Calculated properties

Q: What does r2SCAN+rVV10 give for the band of the Si-O stretch of OH bonded to Si (mixed with the bend of OH bonded to Si; motion of the slab's own bonds; the lower in wavenumber of 2 such; one mode per cell) at the reacting site before the step O-HfCl3* + Me2NNH2 → O-HfCl2(NHNMe2)* + HCl (earlier: HfCl4 binds at O-H and loses Cl as HCl) on SiO₂(101) (α-cristobalite, 4.9 single silanols/nm²) (1.6 nm² cell) (remark: such values missed their lab check in r2SCAN+rVV10)?
A: The harmonic wavenumber is 890 cm-1.